Calculated properties

crystal & space group & case & functional & remark & result \\
\hline
Sr2Mg2ZnHg3Si4 & P1 & - & r2SCAN meta-GGA & doubtful & electronic density of states near the Fermi level (within about 0.4 eV) 0.144 states/eV per atom; energy measured from that of the Cm ordering with an unlike-pair fraction of 39% -1.148 meV per atom \\
TaCu$_5$ & P4/mmm & - & ADP (force field) & - & bulk modulus B$_0$ 188 GPa \\
Cd$_2$HgTe$_3$ & P3m1 & - & r2SCAN+D4 & - & calculated E$_{gap}$ 0.42 eV \\
BaLaTi2C5 & P4/mmm & - & WC & - & electronic density of states near the Fermi level (within about 0.2 eV) 0.457 states/eV per atom \\
TiNBr & R$\bar{3}$m & (0001) plane strained biaxially by +0.75% & HSE12 & - & calculated minimum direct energy gap 2.696 eV \\
Ag6InSb & I4/mmm & - & GGA-PBEsol & - & volume 18.5 A^3/atom \\
Sc$_2$TaC$_2$ & C2/c & -3% (001) biaxial strain, out-of-plane dimension fixed & HSE06 hybrid DFT & - & calculated E$_{gap}$ 0.00 eV \\
V$_3$Rh$_3$Co$_2$ & Immm & P = 8 GPa & GGA-PBEsol & - & cell parameter a 3.532 Å; b 3.662 Å; lattice parameter c 14.85 Å; calculated density 10.02 g/cc; average nearest-neighbour interatomic distance 2.472 Å; d$_{min}$(Co–first shell) 2.409 Å \\
NbIr$_2$Ru & Cmcm & at the lattice parameters of NbIr$_2$Co & GGA-PBEsol & - & calculated E$_{gap}$ 0.00 eV \\
Sr$_2$PtNiO$_6$ & R$\bar{3}$ & - & GGA-PBEsol & - & electronic density of states near the Fermi level (within about 0.2 eV) 0.608 states/eV per atom \\
Pt$_7$Al & Fm$\bar{3}$m & uniaxial [111] strain of +3% & GFN1-xTB (tight binding) & - & volume 16.3 A^3/atom \\
TaV8Mo & C2/m & - & HISS & - & electronic density of states near the Fermi level (within about 0.2 eV) 0.970 states/eV per atom \\
C$_{10}$H$_{10}$O$_4$Te$_2$ & P$\bar{1}$ & - & rVV10 & without LO-TO splitting & ω$_{max}$(Γ) 3093 1/cm \\
Sc2Ni11AuIn2 & I4/mmm & - & MGGAC & - & net magnetization 0.14 Bohr magnetons per atom \\
Zn$_2$AgS$_4$ & Fd$\bar{3}$m & - & DFT-LDA & - & electronic density of states near the Fermi level (within about 0.4 eV) 0.846 states/eV per atom \\
La$_2$Zr$_2$O$_7$ & Fd$\bar{3}$m & - & GGA-PBEsol & - & electron band mass 0.98 m0 \\
NbW$_3$Mo & Fmm2 & uniaxial [010] strain of +1% & GGA-PBEsol & - & calculated E$_{gap}$ 0.00 eV \\
Mg$_2$SnTe$_4$ & I$\bar{4}$2m & - & WC & - & volume 34.7 A^3/atom \\
HgBe$_7$S$_6$Se$_2$ & P3m1 & - & r2SCAN meta-GGA & - & calculated density 3.897 g/cc; average nearest-neighbour interatomic distance 2.143 Å; cell parameter a 3.563 Å; lattice parameter c 23.79 Å; average distance from the Be site to its 4 nearest neighbors 2.165 Å \\
MnTe$_2$ & P$\bar{3}$m1 & - & LDA (VWN) & - & net magnetization 1.01 Bohr magnetons per atom \\
W$_3$Au & Pm$\bar{3}$n & uniaxial [111] strain of -1.6% & rev-vdW-DF2 & doubtful & electronic density of states near the Fermi level (within about 0.2 eV) 0.618 states/eV per atom \\
AgAlS$_2$ & R3m & - & vdW-DF-C09 & doubtful: it includes the strain energy of another functional's geometry & formation energy from the elements -0.85 eV atom⁻¹ \\
GaB$_2$P$_3$ & Imm2 & - & r2SCAN meta-GGA & - & calculated minimum direct energy gap 1.062 eV \\
AlN & - & shear strain of +4.5% between the [1$\bar{1}$00] and [11$\bar{2}$0] directions & PBEsol+D3(BJ) & - & E$_{strained}$ − E$_{unstrained}$ 7.813 meV per atom; shear stress σ$_s$ 5.366 GPa \\